First-principles data

| compound | space group | case | functional | work function [eV] |
|---|---|---|---|---|
| Sr4In2N | No. 141 | (112) slab | r2SCAN | 2.31 |